Simulation summary

crystal & symmetry & system & method & remark & result & lab value \\
\hline
4H-silicon carbide & - & complex of an interstitial O atom and an interstitial H atom, overall spin moment 1 μB when the defect charge is 0, 0 μB when it is -1, metastable arrangement when it is 0 & HISS & one charge is never the lowest (negative U); this method missed its lab check & charge-state transition level (0/-1) referenced to the VBM 0.91 eV; charge-state transition level (0/-1) under the CBM 2.77 eV & - \\
corundum (alumina) & - & complex of an interstitial H atom and a Zn substitutional on Al, lowest-energy configuration for each charge state & HSEsol & not checked against measurements & charge-state transition level (+2/+1) referenced to the VBM 0.29 eV; d(E_T − E_V)/dp, +2/+1 level -14 meV/GPa; rate of change with pressure of E_C − E_T for the (+2/+1) level 64 meV/GPa & - \\
monoclinic zirconia & - & complex of a Ge substitutional on Zr and a Ge substitutional on Zr, lowest-energy configuration for each charge state & HSE & its two charges lie on unlike sites or axes; not checked against measurements & charge-state transition level (+1/0) referenced to the VBM 0.79 eV; d(E_T − E_V)/dp, +1/0 level 0 meV/GPa; rate of change with pressure of E_C − E_T for the (+1/0) level -4 meV/GPa & - \\
zinc-blende GaP & F-43m & Cu on Ga's site, net spin 2 μB at charge 0 and 1 μB at charge -1 & HSE & - & charge-state transition level (0/-1) referenced to the VBM 0.32 eV; charge-state transition level (0/-1) under the CBM 1.94 eV & GaP (F-43m): defect level above the valence band 580 meV (for Cu, acceptor); GaP (zincblende, F-43m): defect level above the valence band 0.39 eV (for Cu, deep acceptor) \\
cubic aluminum antimonide & F-43m & Gd substitutional on Al & G0W0 from r2SCAN + r2SCAN+rVV10 relaxation energies & spin-orbit coupling matters here, and is left out; a charge may not be stable; not converged with the cell's size; not checked against measurements; 4f levels left out & charge-state transition level (0/-1) referenced to the VBM 1.90 eV & - \\
wurtzite gallium nitride & - & complex of a Ca substitutional on Ga and a Be substitutional on Ga, spin magnetic moments of 1 and 0 μB in charge states +1 and 0, respectively & r²SCAN & one charge would lose its carrier to a band; this method missed its lab check & charge-state transition level (+1/0) referenced to the VBM -0.07 eV; charge-state transition level (+1/0) under the CBM 2.44 eV & - \\
monoclinic hafnium oxide & - & complex of an interstitial H atom and a Ta substitutional on Hf, lowest-energy configuration for each charge state & r²SCAN & not checked against measurements & charge-state transition level (0/-1) referenced to the VBM 4.25 eV; d(E_T − E_V)/dp, 0/-1 level 23 meV/GPa; rate of change with pressure of E_C − E_T for the (0/-1) level -17 meV/GPa & - \\
cubic Al3 Ga1 P4 & P-43m & K substitutional on Al, chemically ordered alloy & DD-RSH-CAM & a charge may not be stable & charge-state transition level (+3/+1) referenced to the VBM 0.12 eV; charge-state transition level (+3/+1) under the CBM 2.34 eV & - \\
sphalerite (zinc sulfide) & - & interstitial Co atom & r2SCAN with HSE06 band edges & a lower state may be missing; less sure for a partly filled d or f shell; a charge may not be stable; the host's gap may be too narrow & charge-state transition level (0/-1) referenced to the VBM 3.36 eV; charge-state transition level (0/-1) under the CBM 0.02 eV & - \\
HZO & Pc & complex of an interstitial H atom and a F substitutional on O, O site, CN = 1 Hf + 2 Zr, ⟨d⟩ = 2.11 Å, M = 0 μB (q = +2) and 1 μB (q = +1) & r²SCAN & one charge is never the lowest (negative U); the pair isn't bound at some charges; this method missed its lab check & charge-state transition level (+2/+1) referenced to the VBM 4.30 eV; charge-state transition level (+2/+1) under the CBM 0.16 eV & - \\
silicon-I & - & complex of a substitutional Ga atom and a substitutional Al atom, spin magnetic moments of 1 and 0 μB in charge states -1 and -2, respectively & HISS & the pair isn't bound at some charges; this method missed its lab check & charge-state transition level (-1/-2) referenced to the VBM 1.18 eV; charge-state transition level (-1/-2) under the CBM 0.24 eV & - \\
wurtzite AlN & P63mc & Ca on Al's site next to Mg on Al's site, in its lowest form at each charge & DD-r2SCAN & the spin is unsure; its two charges lie on unlike sites or axes; not checked against measurements & charge-state transition level (0/-1) referenced to the VBM 1.45 eV; d(E_T − E_V)/dp, 0/-1 level -1 meV/GPa; rate of change with pressure of E_C − E_T for the (0/-1) level 44 meV/GPa & - \\
Al7BN8 & Cm & Pb on B's site, an ordered alloy & HSE & spin-orbit coupling matters here, and is left out; a charge may not be stable; the host's gap may be too narrow; this method missed its lab check & charge-state transition level (+1/0) referenced to the VBM 2.80 eV; charge-state transition level (+1/0) under the CBM 2.25 eV; charge-state transition level (0/-1) referenced to the VBM 2.83 eV; charge-state transition level (0/-1) under the CBM 2.22 eV & - \\
alpha-quartz GeO2 & P3121 & P on O's site & DD-RSH-CAM & not converged with the cell's size; an unsure finite-size correction; the carriers may be the host's own; a charge may not be stable; the host's gap may be too wide; this method missed its lab check & charge-state transition level (+7/+6) referenced to the VBM 2.64 eV; charge-state transition level (+7/+6) under the CBM 5.73 eV & - \\
hexagonal La2O3 & P-3m1 & Ge on La's site next to Ge on La's site, in its lowest form at each charge & HSE & the pair may not be bound; not checked against measurements & charge-state transition level (+2/0) referenced to the VBM 2.93 eV; d(E_T − E_V)/dp, +2/0 level -8 meV/GPa; rate of change with pressure of E_C − E_T for the (+2/0) level 13 meV/GPa & - \\
Cu2O & Pn-3m & vanadium (V, which isn't a vacancy) on Cu's site & r2SCAN with HSE06 band edges & spin-orbit coupling matters here, and is left out; less sure for a partly filled d or f shell; this method missed its lab check & charge-state transition level (+2/+1) referenced to the VBM 0.44 eV; charge-state transition level (+2/+1) under the CBM 1.60 eV & - \\
tetragonal strontium titanate & - & Co substitutional on Ti, overall spin moment 3 μB when the defect charge is 0, 4 μB when it is -1, metastable arrangement when it is 0 & HISS & depends on the cell's size; the host itself traps this carrier about as well; may include a distortion of the host itself; this method missed its lab check & charge-state transition level (0/-1) referenced to the VBM 0.68 eV; charge-state transition level (0/-1) under the CBM 3.37 eV & - \\
zinc-blende GaAs & F-43m & Se on As's site next to a vacancy of As, net spin 0 μB at charge 0 and 1 μB at charge -1 & HSE & one charge is never the lowest (negative U); the same atoms are lower as another defect; it has rearranged away from the named sites & charge-state transition level (0/-1) referenced to the VBM 0.88 eV; charge-state transition level (0/-1) under the CBM 0.47 eV & - \\
cubic Al3 In1 P4 & P-43m & Sr substitutional on Al, chemically ordered alloy & DD-RSH-CAM & this method missed its lab check & charge-state transition level (+1/0) referenced to the VBM 0.15 eV; charge-state transition level (+1/0) under the CBM 2.39 eV; charge-state transition level (0/-1) referenced to the VBM 0.77 eV; charge-state transition level (0/-1) under the CBM 1.78 eV & - \\